Task: estimate the r²SCAN+rVV10 result for RbCs$_2$SbCl$_6$ (Fm$\bar{3}$m, #225).
Answer: calculated band gap 3.61 eV

Task: estimate the r2SCAN result for Mg3WN4 (Pmn21).
Answer: volume 12.8 Å³/atom